DFT results

r²SCAN+rVV10 run on Hg2CdSeS2 in I-4m2 finished: cell volume per atom = 26.5 Å3/atom